Computed values

RPBE on r2SCAN geometries run on substitutional Nb on the Ti site in amorphous Ti38B25N37, averaged over sites (remark: not checked against measurements; a learned potential made the glass) finished: energy of substitution with Nb and Ti chemical potentials taken from the bulk elements = 1.03 eV
PBEsol on HSE06 geometries run on rutile TiO2 (P42/mnm), Pt on Ti's site, charge +1, spin 1/2, about C1 symmetry, nucleus: O with 3 Ti at 1.92 to 2.05 Å, 2.77 Å from the atom with the most spin (remark: the sign means little, as η is near 1) finished: ¹⁷O quadrupole coupling constant = 0.98 MHz
RPBE//rev-vdW-DF2 run on Ru(hfac)2(CO)2 adsorbed on Ru(0001) precovered with 15.7 Zn per nm², 1.59 nm² cell, hfac: hexafluoroacetylacetonate (remark: the same calculation in rev-vdW-DF2 missed its lab check on clean surfaces) finished: surface binding energy of the adsorbate, E_b (negative if bound) = 0.26 eV
r2SCAN with semicore states run on amorphous In-Ga-O with In:Ga = 1:1, O atom (bonded to 2 In and 2 Ga at 1.90 to 2.31 Å), defect-free, melt-quenched sample 7 (remark: such values missed their lab check; a learned potential made the glass) finished: NQCC C_Q for ¹⁷O = 2.95 MHz
r2SCAN+rVV10 with HSE06 band edges + a hydrogenic model with r2SCAN's band mass run on rock salt lead selenide, zirconium dopant on a lead site (Zr_Pb) (remark: spin-orbit coupling matters here, and is left out; less sure for a partly filled d or f shell; this method missed its lab check) finished: charge-state transition level (+2/+1) referenced to the VBM = 0.72 eV, charge-state transition level (+2/+1) under the CBM = 0.00 eV, charge-state transition level (+1/0) referenced to the VBM = 0.72 eV, charge-state transition level (+1/0) under the CBM = 0.00 eV
PBEsol ΔSCF on r2SCAN+rVV10 geometries run on amorphous SiO2 with 4.1 Si-CH3 per nm², C atom (in a molecule with no bond to the surface; bonded to 3 H and C; one of 2 alike) of intact adsorbed Hf(MeCp)2Me(OMe), coverage 0.69 per nm² (remark: not checked against measurements; one small patch, and a learned potential made the glass) finished: core-level C 1s binding-energy shift (relative to C bonded to 3 H and C in gaseous Hf(MeCp)2Me(OMe)) = -1.22 eV
RPBE-D3(0) on r2SCAN+rVV10 geometries run on one F atom on free-standing monolayer h-BN with a six-atom hole (one ring) (remark: barely checked against measurements) finished: E(host) + E(free atom) − E(host + atom) at the lowest-energy site = 5.39 eV, deepest-site energy with respect to half a F2 molecule = -4.41 eV, relative stability vs an adatom on the pristine sheet at the deepest site (negative = more stable) = -3.59 eV
r2SCAN+rVV10 run on a shorted capacitor of polar (Pca21) ZrO2 (001) between Mo(110) electrodes, 8 cation planes thick, bcc Mo strained to fit the film, abrupt single-domain model, polarization counted from cubic fluorite, with 1/2 N added for each outermost cation at its top interface, polarized away from the top interface (remark: not checked against measurements) finished: change in the top electron barrier on going from the stoichiometric to the off-stoichiometric interface = 0.10 eV
r2SCAN+rVV10 run on β-Si3N4(0001) with 6.0 NH2 and 6.0 NH per nm², band of the symmetric N-H stretch of NH2 bonded to Hf (the lower in wavenumber of 2 such; one mode per cell) at the reacting site before the step N-HfCl(NH2)2* + NH3 → N-Hf(NH2)3* + HCl (earlier: HfCl4 binds at N-H and loses Cl as HCl, then NH3 replaces the grafted group's Cl with NH2, releasing HCl (twice)), 1.5 nm² cell (remark: such values missed their lab check in r2SCAN+rVV10) finished: harmonic vibrational wavenumber ν̃ = 3422 cm⁻¹, ν_anh (Morse estimate) = 3263 cm⁻¹, harmonic frequency with H replaced by D = 2475 cm⁻¹
r2SCAN on HSE06 geometries run on monoclinic hafnia, sulfur dopant on an oxygen site neighboring a zirconium dopant on a hafnium site (S_O–Zr_Hf), charge -1, spin 1/2, on the O site with 3 Hf at a mean 2.08 Å, about C1 symmetry, nucleus: S with 3 Hf at 2.37 to 3.06 Å, 1 Zr at 2.40 Å and 2 O at 2.68 to 2.70 Å, part of the defect, 2.4 Å from the atom with the most spin finished: C_Q(³³S) = -7.36 MHz, site spin magnetisation (Voronoi-cell integration) = 0.019 electrons
PBEsol on HSE06 geometries run on wurtzite gallium nitride (P63mc), boron dopant on a gallium site neighboring a beryllium dopant on a gallium site (B_Ga–Be_Ga), charge 0, spin 1/2, about Cs symmetry, nucleus: N with 1 B at 1.67 Å and 3 Ga at 1.98 to 2.00 Å, 2.51 Å from the atom with the most spin finished: isotropic part of the nitrogen-14 hyperfine tensor = 14.8 MHz, ¹⁴N dipolar HFCC A_dip (A∥ = A_iso + 2A_dip) = 5.19 MHz, quadrupolar coupling constant C_Q for nitrogen-14 = 1.06 MHz, site spin magnetisation (Voronoi-cell integration) = 0.101 electrons
optB86b-vdW on r2SCAN geometries run on Ti2CN (I41/amd), magnesium diffusion by exchange with a vacancy, alloy with ordered site occupancy, diffusing atom at a Ti lattice site, forming a pair with a missing Ti atom (remark: not checked against measurements; activation energies built on it missed their lab check) finished: migration energy for three-dimensional diffusion = 4.38 eV, highest transition-state energy among the impurity hops, referenced to the ground-state impurity–vacancy complex = 3.38 eV
B2GP-PLYP-D3(BJ)//ωB97X-D3(BJ) run on gas-phase ion-pair formation e⁻ + CoF(iPr-amd) → Co(iPr-amd)⁺ + F⁻ + e⁻, iPr-amd: N,N'-diisopropylacetamidinato (remark: not checked against measurements) finished: thermodynamic threshold energy at 0 K = 8.11 eV
DFT (LDA) run on perovskite BaZrO3 with 1 Zr replaced by Y and 1 O by F in a supercell of 8 formula units, most favorable arrangement found, cell and ions relaxed, space group Cm (No. 8), referred to pseudo-cubic axes a ≤ b ≤ c (remark: not checked against measurements; the cell is polar, so this may be a frozen ferroelectric's response; includes local shifts around the defects) finished: P_ion (formal charges) = 1.3 μC/cm²
LAK ΔSCF on r2SCAN geometries run on amorphous In-Ga-Zn oxide (In:Ga:Zn = 3:2:1), O atom (of a hydroxyl; neighbours Ga at 1.90 Å (which has 4 O), Zn at 2.00 Å (5 O); H at 1.000 Å; 1.0 Å from the defect) at interstitial H (charge +1; as a hydroxyl; nearest metals Ga at 2.2 Å, Ga at 2.4 Å, Zn at 2.5 Å, In at 3.0 Å and In at 3.0 Å) (remark: a learned potential made the glass; without the cell's charged background, about 0.2 eV higher per unit of positive charge) finished: O 1s BE shift vs. mean O BE of the defect-free film = 1.56 eV
HSE06 on r2SCAN+rVV10 geometries run on Mg/Ta co-substituted Pca2₁ HfO2 (Mg on 3.12% of cation sites, Ta on 6.25% of cation sites), cell relaxed to zero stress, single Hf29Ta2MgO64 SQS, all units switched together via the tetragonal structure (remark: not checked against measurements) finished: polarization reversal barrier = 71.0 meV per formula unit
optB88-vdW on rev-vdW-DF2 geometries run on bare W(110), ordered monolayer of the carboxylic acid C9H18O2 (R-COOH → RCOO* + ½ H2, R = octyl), 4.72 molecules per nm², 1 per cell (remark: this kind of calculation missed its lab check; such changes were mostly too negative; noisy by about 0.05 eV; a carboxylate has bent over, and binds through its carbon too) finished: overlayer-induced change in work function ΔW = -1.09 eV
RPBE-D3(0) on r2SCAN+rVV10 geometries run on one N atom on free-standing graphene with a divacancy rebuilt as three pentagons and three heptagons (remark: r2SCAN+rVV10 missed the one such barrier measured; bonds of the sheet break open; partly strain, at r2SCAN+rVV10's lattice constant) finished: ΔE from the free atom to the saddle point for through-sheet diffusion = -3.03 eV, permeation transition-state energy relative to ½ N2 = 2.01 eV, saddle-point energy for passage through the sheet, relative to the pristine-sheet adatom = -2.37 eV
RPBE-D3//r2SCAN+rVV10 run on adsorbed AsH3 on clean AlN(10-10), coverage 1.08 per nm², reacted: split into AsH2 (on Al) and H (on N), 1 As-H bond opened (remark: not checked against measurements; other products may be lower) finished: reactive adsorption energy from the gas (negative if exothermic) = -1.98 eV
DFT (r2SCAN) run on Os2Al3 (I4/mmm), unsupported (110) film with a thickness of 0.66 nm, made, 3-layer slab finished: N(E_F) = 0.744 states/(eV atom)
hybrid DFT (HSE06) run on Si2CN4 (silicon carbodiimide nitride) (Aea2), manganese interstitial defect (Mn_i) finished: d_min(Mn–N), q = +2 = 2.15 Å, d_min(Mn–N), q = +1 = 2.02 Å, d_min(Mn–N), q = 0 = 2.03 Å, d_min(Mn–C), q = -1 = 1.96 Å, d_min(Mn–C), q = -2 = 1.94 Å
HSE06-D3(BJ)//r2SCAN+rVV10 run on (111) surface of diamond covered with hydrogen except at the reaction site, reaction BH3(g) → BH2* + H* (dissociative adsorption) at two neighbouring top atoms (bare C and bare C), 0.88 nm² surface cell (remark: not checked against measurements; a structure isn't fully relaxed; its electronic state is in doubt) finished: reaction energy with the separated reactants as the zero of energy, to the product = -4.01 eV
PBE0-D3(BJ)//ωB97X-D3(BJ) run on reactant complex of the gas-phase reaction Ru(C2H5)Cp(CO)2 + Si(OH)3(Si(OH)3) → Ru(Si(OH)3)Cp(CO)2 + Si(OH)3(CH2CH3), singlet; second reactant: a molecular model of an oxygen vacancy, which is an Si-Si bond; surface modeled: silica (remark: not checked against measurements) finished: H(298 K) − ΣH(free reactants, 298 K) = -26.3 kJ/mol
DD-r2SCAN run on monoclinic gallium(III) oxide, beryllium dopant on a gallium site neighboring a titanium dopant on a gallium site (Be_Ga–Ti_Ga), lowest formation energy configuration for each q (remark: its two charges lie on unlike sites or axes; not checked against measurements) finished: charge-state transition level (0/−1) referenced to the VBM = 4.61 eV, d(E_T − E_V)/dp, 0/-1 level = 18 meV/GPa, d(E_C − E_T)/dp, 0/-1 level = 27 meV/GPa
r2SCAN molecular dynamics run on Si(111), with one H on each top Si atom, then modified (H replaced by I: 5.2 per nm²), recoil ejection of I from the surface, kick along the outward normal to the I atom, which has 1 I-Si bond to the surface and is outermost, 1.15 nm² cell at 0 K, one trajectory after a recoil of 3.7 eV finished: outward z-displacement of I at time 22.79 fs = 0.52 Å, outward z-displacement of I at time 49.19 fs = 1.04 Å, outward z-displacement of I at time 79.99 fs = 1.51 Å, outward z-displacement of I at time 123.99 fs = 2.01 Å, outward z-displacement of I at time 183.39 fs = 2.51 Å
PBEsol on HSE06 geometries run on zinc blende gallium arsenide, oxygen dopant on an arsenic site neighboring a tellurium dopant on an arsenic site (O_As–Te_As), charge +1, spin 1/2, about C1 symmetry, nucleus: As with 4 Ga at 2.44 to 2.46 Å, 2.46 Å from the atom with the most spin (remark: this charge is never the stable one; the isotropic part lacks core polarization; in a test radical the isotropic part was over 25% off the all-electron value) finished: ⁷⁵As isotropic hyperfine coupling constant a_iso = 59.0 MHz, axial component T of the As-75 hyperfine tensor (A∥ = a_iso + 2T) = 11.9 MHz
r2SCAN with semicore states run on amorphous In-Ga-Zn-O (In:Ga:Zn = 1:3:2), Ga atom (bonded to 4 O at 1.90 to 1.99 Å), defect-free, melt-quenched sample 6 (remark: such values missed their lab check; a learned potential made the glass) finished: ⁷¹Ga quadrupole coupling constant (C_Q) = 24.4 MHz
DFT (r2SCAN) run on TiN (titanium nitride) (Fm-3m), ordered alloy with B substituting for 1 of 8 N atoms, neutral Ti8N7B cell of symmetry Fm-3m, in tension along [100], other stresses relaxed finished: lateral strain normal to both the tensile axis and [010] at 1% elongation = -0.2 %, lateral strain normal to both the tensile axis and [010] at 2.5% elongation = -0.4 %, lateral strain normal to both the tensile axis and [010] at 5% elongation = -0.8 %, lateral strain normal to both the tensile axis and [010] at 7.5% elongation = -1.2 %, lateral strain normal to both the tensile axis and [010] at 10% elongation = -1.5 %, lateral strain normal to both the tensile axis and [010] at 12.5% elongation = -1.8 %
HSE06 ΔSCF on r2SCAN geometries run on amorphous In-Ga-Zn oxide (In:Ga:Zn = 4:1:1), Zn atom (neighbours O at 1.89, 2.00, 2.02 and 2.06 Å; nearest metal In at 2.98 Å; 3.1 Å from the defect) at an O vacancy (charge +2; the missing O was bonded to 2 In and 1 Ga; nearest metals In at 2.0 Å, Ga at 2.1 Å, In at 2.7 Å, Zn at 3.1 Å and Ga at 3.1 Å) (remark: not checked against measurements; a learned potential made the glass; without the cell's charged background, about 0.2 eV higher per unit of positive charge) finished: Zn 2p BE shift vs. mean Zn BE of the defect-free film = 0.27 eV
harmonic transition-state theory on rev-vdW-DF2 run on COH* dissociation into OH* and C* on the Al-terminated Ni2Al3(10-11) surface (remark: this method missed its lab check on barriers) finished: log10 k_f(200 °C) in s⁻¹ = 11.1, log10 k_f(300 °C) in s⁻¹ = 11.3, log10 k_f(400 °C) in s⁻¹ = 11.4, 300 °C reverse rate constant per site at unit coverages, log10(k/s⁻¹) = -8.1
r2SCAN+rVV10 run on amorphous SnO2, one Ne atom, at one cell's bottleneck, in a ring of 4 Sn and 4 O atoms, centred 1.66 Å from the nearest atom of the undisturbed glass, closest contact Ne to O 2.08 Å (remark: a learned potential made the glass; bonds of the glass change) finished: diffusion jump length λ = 3.4 Å, largest net host-atom displacement for the hop across the barrier = 0.7 Å, E_TS − E(shallower site) for that single hop at coarser settings = 1.01 eV, activation energy for that single hop out of the deeper well (coarser computational settings) = 2.18 eV
r2SCAN+rVV10 run on a-InGaZnO4 (6.9 OH/nm²), band of the Ga-O stretch of O bonded to Ga and Si (mixed with the symmetric Si-O stretch of O bonded to Ga and Si; the lower in wavenumber of 2 such; one mode per cell) at the reacting site after the step O-H* + O-SiMe2(NMe2)* → (O)2SiMe2* + HNMe2 (earlier: SiMe2(NMe2)2 binds at O-H and loses NMe2 as HNMe2), cell area 1.2 nm² (remark: one small patch, and a learned potential made the glass; the product may have lower forms) finished: average length of the bonds undergoing the stretching vibration = 1.808 Å, longitudinal Cartesian force constant between the bonded atoms = 16.4 eV/Å², contribution of the assigned motion to the band = 60 %